Calculated properties

crystal & space group & case & method & remark & result \\
\hline
orthorhombic HfTaGe & No. 46 & - & WC & - & density of states within about 0.2 eV of the Fermi level 0.518 states/eV per atom \\
rhombohedral Si$_5$C$_3$ & No. 160 & uniaxial ε_[0001] = +2%, ε$_⊥$ = 0 & HSE06 & - & density of states within about 0.2 eV of the Fermi level 0.153 states/eV per atom; energy relative to the unstrained cell 7.091 meV/atom; uniaxial stress, positive in tension 8.548 GPa \\
tetragonal LuHfZr$_2$N & No. 123 & - & PBEsol & - & density of states within about 0.2 eV of the Fermi level 0.908 states/eV per atom; shear modulus (Hill average) 69.29 GPa; Young's modulus (Hill average) 176.3 GPa; elastic constant C11 194.7 GPa; elastic constant C12 90.01 GPa; elastic constant C13 93.54 GPa \\
rhombohedral Mg$_4$RhPd$_2$Au & No. 166 & uniaxial [0001] strain of +1% & HSE06 & - & density of states within about 0.2 eV of the Fermi level 0.369 states/eV per atom; energy relative to the unstrained cell 0.798 meV/atom; uniaxial stress, positive in tension 1.609 GPa \\
orthorhombic Ca$_2$Ag$_3$ & No. 71 & at the lattice parameters of Ca$_2$Pd$_3$ & PBEsol & - & density of states within about 0.2 eV of the Fermi level 0.524 states/eV per atom; Drude plasma energy (mean over directions) 4.620 eV; resistivity times mean free path, ρλ (mean over directions) 14.06 10⁻¹⁶ Ω m² \\
orthorhombic HfTi$_2$O & No. 65 & - & SOGGA & - & density of states within about 0.2 eV of the Fermi level 0.517 states/eV per atom; mean Fermi velocity 3.272 10⁵ m/s; Drude plasma energy (mean over directions) 3.565 eV; resistivity times mean free path, ρλ (mean over directions) 15.84 10⁻¹⁶ Ω m² \\
orthorhombic TaTiSi & No. 69 & - & HSE06 & - & density of states within about 0.2 eV of the Fermi level 0.496 states/eV per atom \\
tetragonal TaIn$_3$ & No. 139 & - & optB88-vdW & - & density of states within about 0.2 eV of the Fermi level 0.362 states/eV per atom; mean Fermi velocity 3.429 10⁵ m/s \\
tetragonal TiNb$_2$Mo$_3$ & No. 123 & - & PBEsol & - & density of states within about 0.2 eV of the Fermi level 1.058 states/eV per atom; shear modulus (Hill average) 51.72 GPa; Young's modulus (Hill average) 143.6 GPa; elastic constant C11 332.9 GPa; elastic constant C12 154.9 GPa; elastic constant C13 156.0 GPa \\
rhombohedral Cu$_2$In & No. 160 & - & BEEF-vdW & doubtful & density of states within about 0.2 eV of the Fermi level 0.370 states/eV per atom; mean Fermi velocity 8.876 10⁵ m/s \\
Sc2Ru3Ir & R-3m & on the lattice of Sc2Fe3Ir & PBEsol & - & density of states within about 0.2 eV of the Fermi level 0.732 states/eV per atom \\
CuAlTe2 & R3m & +4.5% uniaxial strain along [1-100], other dimensions held & PBEsol & - & density of states within about 0.2 eV of the Fermi level 0.113 states/eV per atom; energy relative to the unstrained cell 14.30 meV/atom; uniaxial stress, positive in tension 3.704 GPa \\
trigonal La$_3$Te$_2$S & No. 164 & - & HSE06 & - & density of states within about 0.2 eV of the Fermi level 0.530 states/eV per atom; shear modulus (Hill average) 28.28 GPa; Young's modulus (Hill average) 74.27 GPa; elastic constant C11 103.1 GPa; elastic constant C12 36.91 GPa; elastic constant C13 57.98 GPa \\
tetragonal LaCo$_2$B$_2$ & No. 139 & - & SG4 & - & density of states within about 0.2 eV of the Fermi level 0.431 states/eV per atom; Drude plasma energy (mean over directions) 3.915 eV; Drude plasma energy (in the basal plane) 3.576 eV; Drude plasma energy (along c) 4.518 eV; resistivity times mean free path, ρλ (mean over directions) 13.81 10⁻¹⁶ Ω m²; resistivity times mean free path, ρλ (in the basal plane) 16.12 10⁻¹⁶ Ω m² \\
rhombohedral ordered CdS$_{0.6}$Se$_{0.4}$ & No. 166 & - & AM05 & - & density of states within about 0.2 eV of the Fermi level 0.135 states/eV per atom \\
orthorhombic WNi$_2$ & No. 71 & - & vdW-DF-C09 & - & density of states within about 0.2 eV of the Fermi level 0.611 states/eV per atom; mean Fermi velocity 4.100 10⁵ m/s \\
rhombohedral elemental antimony & - & - & r2SCAN & doubtful: the k-mesh, or the interpolation on it, may be too coarse & density of states within about 0.2 eV of the Fermi level 0.052 states/eV per atom \\
triclinic PdGe$_2$TeS$_4$Se & No. 1 & at the lattice parameters of PdPt$_2$TeS$_4$Se & LDA & - & density of states within about 0.2 eV of the Fermi level 0.216 states/eV per atom \\
rhombohedral MoNi$_4$ & No. 166 & - & WC & doubtful & density of states within about 0.2 eV of the Fermi level 1.619 states/eV per atom \\
Rh2ZnGe & Fm-3m & - & rSCAN & - & density of states within about 0.2 eV of the Fermi level 0.469 states/eV per atom; mean Fermi velocity 4.230 10⁵ m/s \\
tetragonal CoNi$_5$ & No. 123 & - & LDA & - & density of states within about 0.2 eV of the Fermi level 1.444 states/eV per atom; spin polarisation near the Fermi level -75.93 %; largest spin moment on one atom 1.645 μB \\
tetragonal RhNiCu & No. 99 & - & PBEsol & - & density of states within about 0.2 eV of the Fermi level 1.364 states/eV per atom; spin polarisation near the Fermi level -20.61 %; shear modulus (Hill average) 81.93 GPa; Young's modulus (Hill average) 218.5 GPa; elastic constant C11 331.7 GPa; elastic constant C12 150.1 GPa \\
Ag2SnSb & R-3m & - & r2SCAN & doubtful: it relaxed to a cell whose proportions differ from the given one's by over 8% & density of states within about 0.2 eV of the Fermi level 0.385 states/eV per atom; mean Fermi velocity 10.97 10⁵ m/s; Drude plasma energy (mean over directions) 7.567 eV; Drude plasma energy (in the basal plane) 7.070 eV; Drude plasma energy (along c) 8.473 eV; resistivity times mean free path, ρλ (mean over directions) 10.09 10⁻¹⁶ Ω m² \\
orthorhombic Cr$_2$Ir & No. 63 & - & HSE06 & - & density of states within about 0.2 eV of the Fermi level 0.534 states/eV per atom \\
tetragonal Sn$_3$Ge$_2$C & No. 119 & uniaxial [001] strain of -1% & LDA & - & density of states within about 0.2 eV of the Fermi level 0.153 states/eV per atom; energy relative to the unstrained cell 0.542 meV/atom; uniaxial stress, positive in tension -0.709 GPa \\
rhombohedral Ca$_2$Rh$_3$Cd & No. 166 & - & r2SCAN & - & density of states within about 0.2 eV of the Fermi level 0.805 states/eV per atom \\
D019 Ni$_3$Sn & - & (10-10) in-plane biaxial strain of +1.6%, no out-of-plane cell relaxation & vdW-DF-cx & - & density of states within about 0.2 eV of the Fermi level 0.624 states/eV per atom \\
NbRh2Al3 & P4/mmm & - & PBEsol & - & density of states within about 0.2 eV of the Fermi level 0.389 states/eV per atom; shear modulus (Hill average) 95.56 GPa; Young's modulus (Hill average) 244.8 GPa; elastic constant C11 314.0 GPa; elastic constant C12 120.7 GPa; elastic constant C13 138.4 GPa \\
orthorhombic Sc$_2$HfN & No. 71 & ε$_{biax}$ = -1.2% in the (001) plane & r2SCAN+SOC & - & density of states within about 0.2 eV of the Fermi level 0.743 states/eV per atom; mean Fermi velocity 2.827 10⁵ m/s \\
tetragonal ScPt$_2$Cd & No. 119 & at the lattice parameters of ScPt$_2$In & BEEF-vdW & - & density of states within about 0.2 eV of the Fermi level 0.411 states/eV per atom; mean Fermi velocity 5.263 10⁵ m/s \\
tetragonal discandium carbide & No. 141 & at the lattice parameters of Sc$_2$O & r2SCAN+D3(BJ)-ATM & - & density of states within about 0.2 eV of the Fermi level 0.548 states/eV per atom \\
LiZrRuAs & F-43m & on the lattice of LiZrRuSb & LDA & - & density of states within about 0.2 eV of the Fermi level 0.060 states/eV per atom \\